With PBEsol+SOC, we obtain for DyY2Si6 in R-3m a net magnetic moment μ of 0.5 μ_B/atom.
With PET-OMAD-S (machine-learned potential), we obtain for orthorhombic KAuS in Pnma a lowest optical phonon frequency at Γ (imaginary shown as negative) of 21.90 cm-1.
Calculations on trigonal zinc silicon nitride in P3m1 with DFT (PBEsol) yield an elastic stiffness constant C13 of 92.76 GPa, an elastic stiffness constant C33 of 404.8 GPa, an elastic stiffness constant C44 of 73.74 GPa, a Voigt-Reuss-Hill Poisson ratio ν_VRH of 0.281, a polycrystalline P-wave velocity of 8.031 km/s and a transverse acoustic velocity vT in polycrystalline form of 4.429 km/s.
Calculations on stannite Cu2HgSnS4 (ε = -2.4% along [100], all other strain components zero) with MACE-MPA-0 (machine-learned potential) yield an energy difference ΔE with respect to the unstrained lattice of 3.029 meV/atom and an applied uniaxial stress (σ > 0 for tension) of -1.854 GPa.
With DFT (r2SCAN), we obtain for tetragonal PtPd3Mn4 in I4/mmm (-1.2% uniaxial deformation along [100]) a calculated bandgap energy of 0.0 eV.
With r2SCAN+D3(BJ), we obtain for monoclinic ordered YTe0.25Se0.75At in Cm a theoretical density of 6.011 g/cm3 and a β (conventional cell) of 96.56 degrees.
With DFT (r2SCAN), we obtain for monoclinic K2YCoO4 in Pm (remark: doubtful) a directional harmonic mean hole mass ⟨1/mh*⟩⁻¹ of 4.609 m_e.
Calculations on IrSnTe in P21/c (on the lattice of IrSnSe) with SevenNet-0+D3(BJ) (machine-learned potential) (remark: without LO-TO splitting) yield a top zone-centre optical mode of 249 cm-1.
With DFT (PBEsol), we obtain for tetragonal Na2TlPS4 in I-42m (remark: doubtful) a directional harmonic mean hole mass ⟨1/mh*⟩⁻¹ of 0.734 m_e.
Calculations on trigonal MgPb3S4 in P3m1 with hybrid DFT (HSE06) yield a volume per atom of 31 Å3/atom.
Calculations on Cs2GeP2 in Ibam with HSEsol+SOC yield a calculated bandgap energy of 1.9 eV.
Calculations on LiO in P42/mnm (-3% biaxial strain in the (001) plane) with DFT (PBEsol) yield a lowest optical phonon frequency at Γ (imaginary shown as negative) of 85.32 cm-1.